Li3PaU2Se6 [No. 12] / r²SCAN / number of electrons in occupied 6d states per Pa atom: 2.5 / number of electrons in occupied 5f states per Pa atom: 1.8 / occupied Pa 5f band center relative to the Fermi level: -1.21 eV / number of electrons in occupied 6d states per U atom: 2.3 / number of electrons in occupied 5f states per U atom: 3.0 / occupied U 5f band center relative to the Fermi level: -1.01 eV